First-principles data

## MnP-type PtGe, +3% equibiaxial strain in (001)
r2SCAN+D3(BJ)-ATM results
electronic DOS in a window of about ±0.2 eV centered on the Fermi energy: 0.228 states/eV per atom
strain energy per atom: 20.52 meV/atom
average in-plane stress (tensile positive): 6.472 GPa

## scandium titanium vanadium phosphide (ScTiV2P2) in I4mm
AM05 results
electronic DOS in a window of about ±0.2 eV centered on the Fermi energy: 0.400 states/eV per atom

## Zr-Ru-Al compound Zr5RuAl4 in P4/mmm
PBEsol results
electronic DOS in a window of about ±0.2 eV centered on the Fermi energy: 0.733 states/eV per atom

## Lu2AsBi in R-3m
OFR2 results
electronic DOS in a window of about ±0.2 eV centered on the Fermi energy: 0.157 states/eV per atom
avg. Fermi velocity vF: 6.937 10⁵ m/s

## Ca-Ag-Ga compound CaAg2Ga3 in P6/mmm, lattice parameters set to CaPd2Ga3 values
r²SCAN results
electronic DOS in a window of about ±0.2 eV centered on the Fermi energy: 0.226 states/eV per atom
isotropically averaged Drude plasma energy: 6.350 eV
Drude ħω_p (ab-plane component): 6.368 eV
bare c-axis plasma frequency ωp,c: 6.315 eV
mean ρ0 × λ over crystal directions: 13.37 10⁻¹⁶ Ω m²
basal-plane ρλ: 13.22 10⁻¹⁶ Ω m²

## Hf-Pd compound HfPd2 in I4/mmm
HSE06 results
electronic DOS in a window of about ±0.2 eV centered on the Fermi energy: 0.490 states/eV per atom
avg. Fermi velocity vF: 4.783 10⁵ m/s

## nickel zinc antimonide (Ni4ZnSb) in C2/m
HSE06 results
electronic DOS in a window of about ±0.2 eV centered on the Fermi energy: 0.407 states/eV per atom

## Cu-Pt-Ag compound CuPtAg4 in C2/m
MS-B86bl results
electronic DOS in a window of about ±0.2 eV centered on the Fermi energy: 0.316 states/eV per atom

## Ti-Ir-Ni-Zn compound Ti3Ir2NiZn3 in P-62m, lattice parameters set to Ti3Ir2NiAl3 values
r²SCAN results
remark: doubtful: the average over energy may be far from the value at the Fermi level itself, and can even change the other way
electronic DOS in a window of about ±0.2 eV centered on the Fermi energy: 0.694 states/eV per atom

## Zr-Ni-Ag compound ZrNi4Ag in F-43m, +2.4% equibiaxial strain in (001)
r²SCAN results
electronic DOS in a window of about ±0.2 eV centered on the Fermi energy: 0.638 states/eV per atom
isotropically averaged Drude plasma energy: 3.596 eV
Drude ħω_p (ab-plane component): 3.535 eV
bare c-axis plasma frequency ωp,c: 3.716 eV
mean ρ0 × λ over crystal directions: 12.67 10⁻¹⁶ Ω m²
basal-plane ρλ: 13.04 10⁻¹⁶ Ω m²

## hafnium tantalum phosphide (Hf3TaP4) in P3m1
HSE06 results
electronic DOS in a window of about ±0.2 eV centered on the Fermi energy: 0.277 states/eV per atom

## Zr-Al-Sn compound Zr4AlSn in I422
rev-vdW-DF2 results
electronic DOS in a window of about ±0.2 eV centered on the Fermi energy: 0.792 states/eV per atom

## MoTiSi2C4 in P3m1
r2SCAN+SOC results
electronic DOS in a window of about ±0.2 eV centered on the Fermi energy: 0.226 states/eV per atom

## Si5C3 in R3m
rev-vdW-DF2 results
electronic DOS in a window of about ±0.2 eV centered on the Fermi energy: 0.165 states/eV per atom

## VPbO2 in R-3m, +3% uniaxial strain along [1-100]
HSE06 results
electronic DOS in a window of about ±0.2 eV centered on the Fermi energy: 0.098 states/eV per atom
spin polarisation in the vicinity of the Fermi level: 23.64 %
maximum atom-resolved spin moment: 1.683 μB
uniaxial stress σ (positive in tension): 0.701 GPa

## yttrium platinum boride (YPt6B2) in P6/mmm, lattice parameters set to CaPt6B2 values
MS2 results
electronic DOS in a window of about ±0.2 eV centered on the Fermi energy: 0.288 states/eV per atom